At the r²SCAN level, Ni6Pt in C2/m shows a nickel 3d occupation number per atom of 8.8, a barycentre of the filled part of the Ni 3d band referenced to the Fermi energy of -2.30 eV, a platinum 5d occupation number per atom of 9.0 and a barycentre of the filled part of the Pt 5d band referenced to the Fermi energy of -4.16 eV. At the r²SCAN level, tetragonal YCoRhSi<sub>2</sub> in I-4m2, tetragonal shows a NN Co–Si separation of 2.33 Å, a NN Rh–Si separation of 2.33 Å and a NN Y–Si separation of 3.05 Å.